When an O atom (bonded to 1 In, 1 Ga and 2 Zn at 1.80 to 2.30 Å) in low-density a-InGaZnO4 (ρ = 5.24 g/cm³) (defect-free, quenched sample 6) is calculated with LAK on r2SCAN geometries (remark: such values missed their lab check; a learned potential made the glass), the ¹⁷O quadrupole coupling constant (C_Q) is 3.40 MHz.

We ran r2SCAN + T-matrix and Boltzmann transport on H_O in monoclinic HfO2 (space group P21/c, #14) (threefold O site, charge +1, no free-carrier scattering, 1e20 defects/cm³) (remark: this method missed its lab check on dopants that give free carriers; the host's anharmonic force constants fit less well than usual) and found that its average mass-only phonon-defect scattering rate at 1.5 THz is 0.0082 ns⁻¹, its average mass-only phonon-defect scattering rate at 2 THz is 0.023 ns⁻¹, its average mass-only phonon-defect scattering rate at 3 THz is 0.10 ns⁻¹, its average mass-only phonon-defect scattering rate at 4 THz is 0.52 ns⁻¹, its average mass-only phonon-defect scattering rate at 6 THz is 6.9 ns⁻¹ and its average mass-only phonon-defect scattering rate at 8 THz is 27 ns⁻¹.